First-principles data

[LAK on r2SCAN geometries] amorphous InGaZnO_x (In/Ga/Zn molar ratio 1/4/1), In atom (bonded to 6 O; 3.59 Å from the defect) at interstitial H (charge -1; as a hydroxyl; nearest metals Ga at 2.5 Å, Zn at 2.7 Å, In at 2.7 Å, Ga at 3.0 Å and In at 3.0 Å) (remark: such values missed their lab check, which had only other elements; a learned potential made the glass; it may ionize in a larger cell; metals trap two of the electrons, and in HSE06 such forms are almost never as stable as charge +1; includes a lasting rearrangement of the glass): C_Q(¹¹⁵In) = 262 MHz
[HSE06] zinc-blende GaAs [F-43m], Au on Ga's site, in its lowest form at each charge: change in charged-state formation energy at EF = VBM, q = -1, hydrostatic ΔV/V = -1.5% = 28 meV, change in charged-state formation energy at EF = VBM, q = -1, hydrostatic ΔV/V = +1.5% = -28 meV, strain-induced change in formation energy of the defect in charge state -1 with the Fermi level at the valence band maximum, most favourable orientation, (001) biaxial strain of -2% = -121 meV, strain-induced change in formation energy of the defect in charge state -1 with the Fermi level at the valence band maximum, most favourable orientation, (001) biaxial strain of +2% = -315 meV, ΔE_form (-1% strain, uniaxial stress ∥ [110], q = -1, EF at VBM, most stable orientation) = -96 meV, ΔE_form (+1% strain, uniaxial stress ∥ [110], q = -1, EF at VBM, most stable orientation) = -78 meV
[ωB97X-D3(BJ)] gas-phase oxidative-addition TS for MoBr₄ + H₂O → MoH(OH)Br₄, on the triplet potential energy surface: absolute frequency of the imaginary mode = 374 cm-1, d(Br–O) of the additional bond between the reactants = 2.61 Å, Mayer bond order of the additional Br–O bond between the two reactants = 0.17, Hirshfeld group charge Q of the atoms originating from the first reactant = -0.02 e, excess of spin-up over spin-down electrons on the first reactant's atoms = 1.29
[r2SCAN+rVV10 on r2SCAN geometries] hydroxylated monoclinic HfO2(-111), with 2.3 terminal OH and 2.3 bridging OH per nm², then modified (OH replaced by Cl: 3.1 per nm²), recoil ejection of HfCl2 from the surface, kick along the outward normal to the group HfCl2 as a whole with ligands that it shared with its neighbours, which has 5 Hf-O and 3 Cl-Hf bonds to the surface and whose Hf lies 1.83 Å below the highest atom, 1.31 nm² cell at 0 K (remark: not checked against measurements): frozen-fragment dissociation energy for loss of neutral HfCl₂ = 20.34 eV
[HSE06] sinoite (Si₂N₂O), Moᵢ defect, in the lowest-lying minimum on its diffusion path (remark: a rival form or path lies close; not checked against measurements): charge-state +2 relaxation volume, Fermi level pinned to the valence band edge = -1.8 Å³, relaxation volume at charge +2, Fermi level at the bottom of the conduction band = 16.8 Å³
[r2SCAN] heavily doped InSb (F-43m) with 1.56% substitution of In by Mg ([Mg] = 2.3×10²⁰ cm⁻³), periodic dopant array, charge state q = 0, cell fixed to the undoped r2SCAN+rVV10 lattice, no SOC (remark: the same calculation in HSE06 missed its lab check): Burstein–Moss shift ΔEBM (undoped host, rigid bands, same hole concentration) = 0.257 eV, optical effective mass m*_opt (undoped host, rigid bands, same hole concentration) = 0.364 m0, ħω_p (unscreened, undoped host in the RBA, equal hole density) = 0.924 eV
[r2SCAN] In-Zn-O in the amorphous phase (In:Zn at. ratio 5:1), O atom (bonded to 3 In; 2.65 Å from the defect) at an O vacancy with one H 2.3 Å away (charge -1; as H on metal; the missing O was bonded to 1 In and 2 Zn; the metals nearest to the vacant site are Zn at 1.5 Å, Zn at 1.6 Å, In at 1.8 Å, In at 3.0 Å and In at 3.7 Å) (remark: not checked against measurements; a learned potential made the glass; it may ionize in a larger cell; metals trap two of the electrons, and in HSE06 such forms are almost never as stable as charge +1; without the cell's charged background, about 0.2 eV higher per unit of positive charge; with the core hole its sign may differ): initial-state O 1s binding energy relative to the average for oxygen in the defect-free film = 0.21 eV, initial-state O 1s core-level shift (CLS) from the same atom's binding energy in the pristine structure = 0.00 eV
[PBEsol] bare Mo(110), band of the antisymmetric Si-C stretch of CH3 bonded to Mo and Si (one mode per cell) at the reacting site before the step F* + SiMe3* → SiMe3F (earlier: SiMe3F dissociates at its bond to F), 1.1 nm² cell: average interatomic distance in the bonds that stretch = 1.921 Å
[r2SCAN with half a core hole] amorphous InGaZnO₄, O atom (of a hydroxyl; neighbours Ga at 1.88 Å (which has 4 O), In at 2.23 Å (6 O); H at 0.992 Å; 0.99 Å from the defect) at interstitial H (charge +1; as a hydroxyl; nearest metals Ga at 2.5 Å, Ga at 2.5 Å, In at 2.8 Å, In at 2.8 Å and Ga at 3.2 Å), broadened by 1 eV, energy scale aligned to the experimental peak of ZnO (remark: such values missed their lab check; a learned potential made the glass; includes a lasting rearrangement of the glass): onset energy of the oxygen K-edge NEXAFS spectrum at the 0.25 Mb level = 533.52 eV, absorption-weighted mean photon energy ⟨E⟩ at the O K edge from 528 to 548 eV = 540.34 eV, energy position of peak 1 of 3 in the O K-edge X-ray absorption near-edge structure = 534.7 eV, photon energy of O K-edge absorption peak 2 of 3 = 540.0 eV, E_peak (O K-edge absorption, peak 3 of 3) = 545.0 eV
[ωB97X-D3(BJ)] gas-phase ligand exchange between Al(CH₃)₂Cl and SiH(CH₃)₃ to form AlH(CH₃)₂ and SiCl(CH₃)₃: activation entropy at 298 K and 1 bar relative to the separated reactants on the singlet surface = -183.2 J/(mol K), ΔE_ZPE (singlet TS minus separated reactants) = 4.7 kJ/mol
[r2SCAN] amorphous InGaZnO_x (In/Ga/Zn molar ratio 5/1/6), In atom (bonded to 5 O; 3.37 Å from the defect) at an O vacancy with one H 2.4 Å away (charge -1; as H on metal; the missing O was bonded to 1 In and 2 Zn; the metals nearest to the vacant site are Zn at 1.5 Å, Zn at 1.6 Å, In at 2.4 Å, Zn at 2.8 Å and Zn at 2.9 Å) (remark: not checked against measurements; a learned potential made the glass; it may ionize in a larger cell; metals trap two of the electrons, and in HSE06 such forms are almost never as stable as charge +1; without the cell's charged background, about 0.2 eV higher per unit of positive charge; with the core hole its sign may differ): initial-state In 1s binding energy relative to the average for indium in the defect-free film = 0.62 eV, initial-state In 1s core-level shift (CLS) from the same atom's binding energy in the pristine structure = 0.00 eV
[r2SCAN+rVV10 on rescaled r2SCAN geometries] Ti₂N [P4₂/mnm], argon trapped by the nitrogen vacancy (remark: not checked against measurements): log10 of the vacancy-to-host-atom ratio at which half of the argon is trapped at 100 °C = -14.5, log10 of the vacancy-to-host-atom ratio at which half of the argon is trapped at 400 °C = -7.9, log10 of the vacancy-to-host-atom ratio at which half of the argon is trapped at 800 °C = -4.8
[r2SCAN+rVV10] Si₅₂N₅₆H₁₆ supercell representing Si-rich amorphous SiN:H with 13 at% H, one He atom, static, min.-energy site, 1 cell, d(center–nearest atom) = 2.14 Å in pristine glass, min. contact d(He···H) = 2.16 Å (remark: the glass is a bond-switching model): harmonic vibrational frequency of the guest's highest mode with the glass atoms frozen = 280 cm-1, 2nd highest guest harmonic frequency in the frozen-host approximation = 160 cm-1, 3rd highest harmonic vibrational wavenumber of the guest in the rigid glass = 110 cm-1
[RPBE//r2SCAN+rVV10] HCl/Si(100) at a coverage of 5.1 HCl per nm², starting from the clean p(2×2) buckled-dimer surface, 1.18 nm^2 surface supercell (remark: a rebuilt layer, which a real surface needn't reach; r2SCAN+rVV10 missed its lab check on level shifts): vacuum level offset between the modified and unmodified surfaces (modified minus unmodified), referenced to the bulk-like region of the slab = 0.39 eV
[PBEsol] wurtzite Zn₀.₆₇Mg₀.₃₃O doped with 16.7% Ca on the cation sites, 0 GPa, one Zn₂₄Mg₁₆Ca₈O₄₈ quasirandom supercell, lowest of the unconstrained ferroelectric switching paths found, 48 formula units (remark: not checked against measurements; its saddle is one of uniform reversal): transition-state energy for polarization switching, relative to the initial polar state = 25.3 meV per formula unit
[r2SCAN+rVV10] stibnite Sb2S3 [Pnma], In on Sb's site, on the 4c site with 5 S neighbours at a mean 2.70 Å: indium Bader net charge at a total defect charge of 0 = 1.39 e, indium Bader net charge at a total defect charge of -2 = 0.80 e
[HSE06 on r2SCAN geometries] In-Zn-O in the amorphous phase (In:Zn at. ratio 1:2), O atom (bonded to 2 In and 1 Zn; 3.09 Å from the defect) at interstitial H (charge +1; as a hydroxyl; nearest metals Zn at 2.5 Å, Zn at 2.5 Å, Zn at 2.7 Å, Zn at 2.7 Å and In at 2.8 Å) (remark: such values missed their lab check; a learned potential made the glass): ¹⁷O quadrupolar coupling constant C_Q = -2.60 MHz
[harmonic transition-state theory on rev-vdW-DF2] reaction Hf(NH3)CpCl* → Hf(NH3)(Cp)* + Cl* on Hf/N-terminated HfN(100) (remark: this method missed its lab check on barriers): base-10 logarithm of the forward reaction rate constant in s⁻¹ at 200 °C = 7.5, base-10 logarithm of the forward reaction rate constant in s⁻¹ at 300 °C = 8.4, base-10 logarithm of the forward reaction rate constant in s⁻¹ at 400 °C = 9.1
[ωB97M-V/SMD//B3LYP-D4 with no outer waters] the aqueous equilibrium [Hf(OH)2(H2O)6]²⁺ + C6H5NO2 ⇌ [Hf(C6H4NO2)(OH)(H2O)5]²⁺ + 2 H2O, ligand, in any protonation state: picolinate (remark: not checked against measurements, and ωB97M-V/SMD's mean absolute error on binding constants is 9.3 log units): base-10 logarithm of the equilibrium constant at 25 °C = 7.5, standard Gibbs free energy change for the reaction at 25 °C = -42.6 kJ/mol
[HSE06] In vacancy decorated with 2 H atoms close to the a-Al₂O₃/bixbyite-In₂O₃(001) interface, 3.7 Å deep in bixbyite-phase In₂O₃, relative to interface 1 (remark: one site in one model; a metastable level; this method missed its lab check): ε(+2/+1) relative to the valence band maximum of bixbyite In₂O₃ = 1.42 eV, ε(+1/0) relative to the valence band maximum of bixbyite In₂O₃ = 0.55 eV
[ωB97M-V/C-PCM//B3LYP-D4 with no outer waters and a literature proton hydration energy] the aqueous equilibrium [Hf(H3SiO4)2(OH)2(H2O)2] ⇌ [Hf(H3SiO4)2(OH)3(H2O)]⁻ + H⁺, ligand, in any protonation state: silicate (remark: the same calculation in ωB97M-V/SMD missed its lab check): pKa value at 25 °C = 4.6
[HSE06 on r2SCAN geometries] HCl-modified (2.8 nm⁻²) reconstructed a-SiO₂ surface with free OH, recoil ejection of H from the surface, kick along the outward normal to the H atom and not to its ligands, which has 1 H-Cl bond to the surface or its ligands and lies 0.90 Å below the highest atom, 1.45 nm² cell at 0 K (remark: not checked against measurements; a learned potential made the glass): energy to remove a neutral H atom to infinity without relaxation = 4.71 eV
[r2SCAN+rVV10] bare Ir(111), surface Ir atom (bonded to 9 Ir, and to C and Ir of the adsorbate; 0.3 Å above the adsorbate-free surface's top heavy atom) beside intact adsorbed (1,3-cyclohexadiene)(methylcyclopentadienyl)iridium, coverage 0.98 per nm² (remark: partly dissociated, with a bond stretched by over 18%): shortest Ir-Ir bond distance = 2.70 Å, longest Ir–Ir bond = 2.89 Å, distance from surface Ir to the bonded C atom of the adsorbate = 2.16 Å, surface–adsorbate Ir–Ir bond distance = 2.80 Å
[r2SCAN] In-Ga-O in the amorphous phase (In:Ga at. ratio 1:5), O atom (bonded to 3 Ga; 2.66 Å from the defect) at interstitial H (charge -1; as H on metal; nearest metals Ga at 1.5 Å, Ga at 3.0 Å, Ga at 3.0 Å, Ga at 3.2 Å and Ga at 3.3 Å) (remark: not checked against measurements; a learned potential made the glass; usually not the lowest form at this charge; without the cell's charged background, about 0.2 eV higher per unit of positive charge; with the core hole its sign may differ): initial-state O 1s binding energy relative to the average for oxygen in the defect-free film = 0.59 eV, initial-state O 1s core-level shift (CLS) from the same atom's binding energy in the pristine structure = -0.12 eV